Calculated properties

Calculations on Ir (space group Fm-3m) (in tension along [111], other stresses relaxed) with r2SCAN (remark: not checked against measurements; in r2SCAN an instability sets in before the peak) yield an ε_eng at peak tensile stress of 17.5 %.

With r2SCAN with HSE06 band edges, we obtain for W on Cu's site in Cu2O (space group Pn-3m) (with the pure elements as reservoirs) (remark: not checked against measurements) a defect formation energy with E_F halfway between the VBM and CBM of 1.91 eV and a most stable charge state with the Fermi level at midgap of 1 e.

Calculations on a surface Zn atom (bonded to 3 O, and to F of the adsorbate; 1.5 Å below the adsorbate-free surface's top heavy atom) beside the adsorbed product of the step O-H* + WF6 → O-WF5* + HF on hydroxylated wurtzite ZnO(0001) surface with 5.6 OH per nm² in bridge sites (surface concentration Γ = 0.92 nm⁻²) with PBEsol ΔSCF on r2SCAN+rVV10 geometries (remark: its lab check passed, but had no case like this; the slab has an unscreened polarization field; the slab's own field lowers the top's lines by roughly 0.2 eV against the substrate's; its calibration, in a metal, may not carry over; the product may have lower forms) yield a Zn 2p3/2 core ionization energy (relative to the vacuum level of the surface with no adsorbate, calibrated using one experimental peak) of 1024.18 eV.

Calculations on the reaction Si3H8(g) + H* → Si2H5* + SiH4(g) (exchange with a surface group; the molecule's Si atom gives one of its own H atoms to the leaving group, and takes the surface's) at a surface Ge atom next to Ge on hydrogen-covered silicon (001) 2×1 surface (2.36 nm² surface cell) with transition-state theory on ωB97M-V//r2SCAN+rVV10 with a CCSD(T) cluster correction (remark: not checked against measurements) yield a log10 k_ads→TS (k in s⁻¹) at 800 °C of 3.4 and a log10 k_ads→TS (k in s⁻¹) at 1000 °C of 4.8.

With rev-vdW-DF2, we obtain for CH2CHCHC adspecies on the Si termination of tetragonal WSi2(112) (remark: this method missed its lab check; the surface itself rearranges) a reaction energy of formation from gaseous CH4 and gaseous H2 of 3.45 eV.

Calculations on the intermediate in the aqueous cleavage of the Ge-O bond of Ge(OH)3-OSi(OH)3 (a cluster model of SiGe's oxide) by F⁻ (3 further explicit waters, etchant at 1 mol/L, associative path; at this point: adduct) with B3LYP-D4/C-PCM yield a Ge–O(leaving group) distance of 1.842 Å, a d(Ge–F) of the new bond of 1.894 Å and an angle between the newly formed bond and the leaving-group bond of 179 degrees.

With transition-state theory on ωB97M-V//PBE0-D3(BJ), we obtain for the gas-phase reaction Ti(tBu)(OMe)3 → TiH(OMe)3 + Me2C=CH2 (remark: not checked against measurements) a decadic logarithm of k∞ in s⁻¹ at a temperature of 200 °C of -4.4, a decadic logarithm of k∞ in s⁻¹ at a temperature of 300 °C of -1.3 and a decadic logarithm of k∞ in s⁻¹ at a temperature of 400 °C of 0.9.

Calculations on the second transition state in the aqueous cleavage of the Si-As bond of Si(OH)3-AsH2 (a cluster model of arsenic-doped silicon) by F⁻ (3 further explicit waters, etchant at 1 mol/L, associative path; at this point: Si-As breaks) with ωB97M-V/SMD//B3LYP-D4 yield a WBI(Si–As_leaving) of 0.33, an IAO atomic charge at the Si centre of 1.86 e and a leaving-arsenic IAO charge of -0.58 e.

Calculations on a titanium substitutional on gallium in alpha-Ga2O3 (space group R-3c) (+1 charge state, 1 × 10²⁰ defects per cm³, excluding phonon scattering by free carriers) with PBEsol (partly with r2SCAN force constants) + T-matrix and Boltzmann transport (remark: the same calculation in r2SCAN missed its lab check on dopants that give free carriers) yield a mean rate of pure mass-difference scattering of phonons by defects at 1.5 THz of 0.027 ns⁻¹, a mean rate of pure mass-difference scattering of phonons by defects at 2 THz of 0.092 ns⁻¹, a mean rate of pure mass-difference scattering of phonons by defects at 3 THz of 0.62 ns⁻¹, a mean rate of pure mass-difference scattering of phonons by defects at 4 THz of 4.0 ns⁻¹, a mean rate of pure mass-difference scattering of phonons by defects at 6 THz of 11 ns⁻¹ and a mean rate of pure mass-difference scattering of phonons by defects at 8 THz of 15 ns⁻¹.

With ωB97M-V//ωB97X-D3(BJ), we obtain for the gas-phase dissociative ionization e⁻ + BMe2(NCO) → BMe2 + NCO⁺ + 2 e⁻ (remark: not checked against measurements) a 0 K thermochemical threshold energy of 17.56 eV.

Calculations on the gas-phase protolysis Ta((CH3)3CN)(N(CH3)2)3 + HCl → Ta((CH3)3CN)(N(CH3)2)2Cl + HN(CH3)2 with PBE0-D3(BJ)//ωB97X-D3(BJ) (remark: the same calculation in ωB97M-V missed its lab check on transition metals' reaction enthalpies) yield a ΔH_r(T = 298 K) of -94.9 kJ/mol.

Calculations on the cleavage of the Ga–O bond by aqueous OH⁻ in the Ga(OH)F(H2O)-OGa(OH)2(H2O) cluster model of Ga2O3 (1 M etchant, +3 explicit H2O, hydrolytic cleavage) with LC-ωPBE-D3(BJ)/SMD//B3LYP-D4 (remark: this method missed its lab check; includes the metal's uptake of water; the metal may hold too few waters; forms with a further bridge, which can be much lower, were left out) yield a free energy of the pre-reaction complex with respect to the isolated reactants at 25 °C of -51.7 kJ/mol, a free energy barrier to Ga–O bond breaking measured from the isolated reactants at 25 °C of -26.2 kJ/mol and a G(product complex) − G(separated reactants) at 25 °C of -37.6 kJ/mol.

With harmonic transition-state theory on optB88-vdW//rev-vdW-DF2, we obtain for the reaction TiCpNCl* → TiCpCl* + N* on N/Ti-terminated TiN(100) (remark: the same calculation in rev-vdW-DF2 missed its lab check on barriers) a log10 of the forward rate constant in s⁻¹ at 200 °C of -14.9, a log10 of the forward rate constant in s⁻¹ at 300 °C of -10.1, a log10 of the forward rate constant in s⁻¹ at 400 °C of -6.7 and a log10 k_b (s⁻¹ per site, unit coverages) at 300 °C of 11.3.

Calculations on the reaction O-H* + CoCp2 → O-Co(C5H5)* + CpH (CoCp2 = bis(cyclopentadienyl)cobalt) on amorphous Al2O3 with 7.2×10¹⁴ OH/cm² (1.11 nm² supercell) with optB88-vdW//r2SCAN+rVV10 (remark: r2SCAN+rVV10 missed its lab check on barriers; a spin crossing wasn't calculated; one patch of a glass that a learned potential made; the slab has a lower form) yield an E_TS − E_IS, with the adsorbed state as initial state (IS) of 1.30 eV and a ΔE_TS (vs. separated reactants) of 0.28 eV.

With ωB97M-V//ωB97X-D3(BJ), we obtain for the gas-phase silylation TiI4 + SiHCl3 → Ti(SiCl3)I3 + HI (remark: not checked against measurements) a ΔH_r(T = 298 K) of 132.3 kJ/mol, a reaction Gibbs energy Δ_rG at 100 °C and 1 bar of 137.1 kJ/mol, a reaction Gibbs energy Δ_rG at 200 °C and 1 bar of 139.1 kJ/mol, a reaction Gibbs energy Δ_rG at 300 °C and 1 bar of 141.1 kJ/mol and a reaction Gibbs energy Δ_rG at 400 °C and 1 bar of 143.2 kJ/mol.

With ωB97X-D3(BJ), we obtain for gaseous Ti(GeH3)Cl3⁻ (doublet, anion of: trichloro(germyl)titanium) a widest angle at titanium between Ti–Cl and Ti–Ge bonds of 106 degrees.

With harmonic transition-state theory on rev-vdW-DF2, we obtain for the reaction SiHN(CH3)2* → N(CH3)2* + SiH* on Si-terminated C54-TiSi2(111) (remark: this method missed its lab check on barriers) a log10 of the forward rate constant in s⁻¹ at 200 °C of 6.1, a log10 of the forward rate constant in s⁻¹ at 300 °C of 7.1, a log10 of the forward rate constant in s⁻¹ at 400 °C of 7.8 and a log10 k_b (s⁻¹ per site, unit coverages) at 300 °C of 8.1.

Calculations on the etch step (*Si)2SiF2 + HCl(g) → (*Si)SiClF2 + *SiH (HCl breaking the Si-Si back bond; once the site has reacted with 1 F2) on fluorine-terminated silicon (111) with one Si-F bond per top-layer atom (1.15 nm² surface cell) with rev-vdW-DF2//r2SCAN+rVV10 (remark: r2SCAN+rVV10 missed its lab check on barriers; an adsorbed atom starts beneath the surface; other bonds change too) yield an activation energy of the reverse reaction of 1.78 eV.

With LDA, we obtain for rutile TiO2 with 1 Ga for Ti and 1 P for Ti in 8 formula units (lowest arrangement found, stress-free, space group P1, the ideal rutile cell's axes a ≤ b) (remark: not checked against measurements; functionals give different space groups; undoped rutile TiO2 comes out much too soft; includes local shifts around the defects) a polar displacement parallel to a averaged over titanium sites of 0.023 Å, a polar displacement parallel to b averaged over titanium sites of 0.010 Å and a polar displacement parallel to c averaged over titanium sites of 0.026 Å.

Calculations on atomic H adsorbed on clean Ru(0001) (at an adsorbate coverage of 0.99 per square nanometre) with r2SCAN+rVV10 yield a deformation energy of the surface of 0.02 eV, an interaction energy of the strained adsorbate and surface in the distortion/interaction analysis of -3.07 eV, a non-local dispersion part of the adsorption energy of -0.04 eV, a change in zero-point energy upon adsorption of 0.17 eV and a largest harmonic wavenumber of the adsorbed species of 1111 1/cm.

With LAK with a full core hole on r2SCAN geometries, we obtain for an O atom (neighbours Zn at 1.86 Å (which has 3 O), In at 2.04 Å (5 O), In at 2.10 Å (5 O); 3.3 Å from the defect) at an O vacancy (charge +2; the missing O was bonded to 2 In and 1 Ga; nearest metals In at 2.3 Å, Ga at 2.9 Å, In at 3.0 Å, Ga at 3.7 Å and Ga at 3.8 Å) in InGaZnO4 in the amorphous phase (remark: such values missed their lab check; a learned potential made the glass) an O K-edge onset energy relative to that of the same atom in the defect-free cell of 0.01 eV and an O K-edge XAS centroid shift vs. the same atom in the defect-free structure of -0.08 eV.

With RPBE//r2SCAN+rVV10, we obtain for the removal of one surface atom as H2O(g) on initially bare bixbyite Y2O3(111), after adsorbing 3.1 HF per nm² (1.94 nm² cell) (remark: not checked against measurements; an upper bound) an E_rem, lowest value among the sites found, any ligands sourced from the surface of 0.84 eV.

With LAK on r2SCAN geometries, we obtain for a Zn atom (neighbours O at 1.93, 1.95 and 1.98 Å; H at 1.64 Å; nearest metal In at 2.82 Å; 1.64 Å from the defect) at interstitial H (charge -1; as H on metal; nearest metals Zn at 1.6 Å, In at 2.0 Å, Zn at 2.8 Å, Zn at 3.5 Å and Zn at 3.6 Å) in amorphous indium gallium zinc oxide with an atomic ratio of In:Ga:Zn = 2:1:2 (remark: such values missed their lab check; a learned potential made the glass; usually not the lowest form at this charge) a nuclear quadrupole coupling constant C_Q of ⁶⁷Zn of -18.5 MHz and a quadrupole asymmetry parameter η of 0.82.

Calculations on Cr interstitial inside the layer of free-standing monolayer 2H-WS2 with rev-vdW-DF2 (remark: the same atoms are lower as another defect; its spin or shape changed in this method; not checked against measurements) yield a ΔH_f(q = 0) vs bcc Cr of 4.48 eV.